Simulation summary

RP-phase Sr$_2$ZrO$_4$, at equilibrium lattice parameters by r2SCAN+rVV10 (remark: not checked against measurements) -> energy relative to 1 perovskite SrZrO3 + 1 rock-salt SrO 139.7 meV per formula unit